Calculated properties

At the MACE-MPA-0 (machine-learned potential) level, neutral O in an interstitial position (O$_{i}$) in ScTaInC (space group P$\bar{6}$m2) (relative to the pure elements, supercell of 32 atoms) shows a defect formation enthalpy ΔH$_f$ of -4.13 eV.

According to PBE+D3, a neutral C vacancy (site 7 of 8) in SiC4 (space group R3m) (40-atom cell, Si-rich) (remark: doubtful: it includes the strain energy of another functional's geometry) has a defect formation enthalpy ΔH$_f$ of 2.10 eV.

At the PET-OMat-S (machine-learned potential) level, a neutral Si-on-Ti antisite (Si$_{Ti}$) in ordered TiSi$_{0.5}$Ge$_{0.5}$ (space group C2/m) (relative to the pure elements, supercell of 28 atoms) (remark: doubtful: the cell's symmetry or starting geometry may have kept it from a lower structure) shows a defect formation enthalpy ΔH$_f$ of 1.48 eV.

At the revPBE level, a neutral Se vacancy in a sheet of Sn2S3Se (36-atom cell, from the pure elements) (remark: doubtful: it includes the strain energy of another functional's geometry) shows a defect formation enthalpy ΔH$_f$ of 1.19 eV.

According to GGA-PBE, a neutral Ti self-interstitial (Ti$_{i}$) in Ba$_2$TiTaO$_6$ (space group P4/mmm) (relative to the pure elements, supercell of 30 atoms) (remark: doubtful) has a defect formation enthalpy ΔH$_f$ of 5.32 eV.

According to optB88-vdW, a neutral missing W atom (V$_{W}$) in ordered W$_{0.5}$Mo$_{0.5}$Te$_2$ (space group P2$_1$/m) (relative to the pure elements, supercell of 24 atoms) (remark: doubtful: it includes the strain energy of another functional's geometry) has a defect formation enthalpy ΔH$_f$ of 1.31 eV.

According to GGA-PBEsol, neutral Cu in an interstitial position (Cu$_{i}$) in PbSn$_2$SSe$_2$ (space group P$\bar{3}$m1) (relative to the pure elements, supercell of 24 atoms) (remark: doubtful) has a defect formation enthalpy ΔH$_f$ of 1.28 eV.

According to RPBE, neutral Cu in an interstitial position (Cu$_{i}$) in tantalum(V) oxide (space group Cmmm) (in-plane strain: +1.5% biaxial, plane: (001), cell size: 42 atoms, μ_Ta at the Ta-rich limit) (remark: doubtful: it includes the strain energy of another functional's geometry) has a defect formation enthalpy ΔH$_f$ of 2.52 eV.

According to MACE-MPA-0 (machine-learned potential), a neutral missing N atom (V$_{N}$) (next to 2 Mo and 4 W) in ordered W$_{0.5}$Mo$_{0.5}$N (space group Pmm2) (relative to the pure elements, supercell of 32 atoms) has a defect formation enthalpy ΔH$_f$ of 1.43 eV.

At the optB86b-vdW level, a neutral missing O atom (V$_{O}$) (site 2 of 4) in SrPbTi$_2$O$_6$ (space group Amm2) (relative to the pure elements, supercell of 30 atoms) (remark: doubtful: it includes the strain energy of another functional's geometry) shows a defect formation enthalpy ΔH$_f$ of 5.15 eV.

At the GGA-PBE level, neutral interstitial fluorine in ordered In₀.₂₅Ga₀.₂₅Al₀.₅N (space group P4̄2m) (32-atom cell, μi = μi(pure element)) shows a defect formation enthalpy ΔH$_f$ of 0.68 eV.

According to rev-vdW-DF2, a neutral W-on-Se antisite (site 3 of 3) in W2SSe3 (space group P3m1) (24-atom cell, from the pure elements) has a defect formation enthalpy ΔH$_f$ of 5.85 eV.

At the GGA-PBEsol level, a neutral missing Cd atom (V$_{Cd}$) in Na$_2$CdPb (space group F$\bar{4}$3m) (relative to the pure elements, supercell of 32 atoms) shows a defect formation enthalpy ΔH$_f$ of 0.60 eV.

At the GGA-PBEsol level, a neutral Si-on-Ge antisite (Si$_{Ge}$) in ordered Ge$_{0.5}$Si$_{0.5}$O$_2$ (space group Pmn2$_1$) (relative to the pure elements, supercell of 48 atoms) shows a defect formation enthalpy ΔH$_f$ of -3.11 eV.

At the SevenNet-l3i5 (machine-learned potential) level, a neutral C-on-Si antisite (site 4 of 4) in SnSi4C5 (space group R3m) (30-atom cell, from the pure elements) shows a defect formation enthalpy ΔH$_f$ of 4.69 eV.

At the GGA-PBEsol level, a neutral missing Hf atom (V$_{Hf}$) in rock-salt hafnium(III) nitride (32-atom supercell, N-rich conditions) (remark: doubtful) shows a defect formation enthalpy ΔH$_f$ of -1.28 eV.

At the r²SCAN level, neutral N in an interstitial position (N$_{i}$) in PdNiSi$_2$ (space group Pmn2$_1$) (relative to the pure elements, supercell of 32 atoms) (remark: doubtful: it includes the strain energy of another functional's geometry) shows a defect formation enthalpy ΔH$_f$ of 1.69 eV.

According to r²SCAN, a neutral Ge vacancy (site 1 of 5) in SiGe (space group Cm) (30-atom cell, Ge-rich) (remark: doubtful: it includes the strain energy of another functional's geometry) has a defect formation enthalpy ΔH$_f$ of 3.65 eV.

At the PET-OMAD-S (machine-learned potential) level, a neutral missing N atom (V$_{N}$) (site 3 of 3) in ordered Ta$_{0.4}$Nb$_{0.6}$N (space group P$\bar{6}$m2) (relative to the pure elements, supercell of 40 atoms) shows a defect formation enthalpy ΔH$_f$ of 3.72 eV.

According to rev-vdW-DF2, a neutral missing Fe atom (V$_{Fe}$) in iron tribromide (space group R$\bar{3}$) (32-atom supercell, Br-rich conditions) has a defect formation enthalpy ΔH$_f$ of 0.16 eV.

At the r²SCAN level, a neutral missing Hf atom (V$_{Hf}$) in epsilon-hafnium(II) hydride (space group I4/mmm) (48-atom supercell, H-rich conditions) shows a defect formation enthalpy ΔH$_f$ of -0.07 eV.

According to WC, a neutral missing N atom (V$_{N}$) (site 1 of 2) in beta-trisilicon tetranitride (space group P6$_3$/m) (28-atom supercell, Si-rich conditions) (remark: doubtful: it includes the strain energy of another functional's geometry) has a defect formation enthalpy ΔH$_f$ of 3.35 eV.

At the MACE-MPA-0 (machine-learned potential) level, a neutral O vacancy (next to 3 Sn) in SnGeO4 (space group Pmn21) (24-atom cell, from the pure elements) shows a defect formation enthalpy ΔH$_f$ of 4.08 eV.

According to GGA-PBEsol, a neutral missing Al atom (V$_{Al}$) (site 3 of 5) in TiCuAl$_4$ (space group Cmmm) (relative to the pure elements, supercell of 24 atoms) has a defect formation enthalpy ΔH$_f$ of 0.78 eV.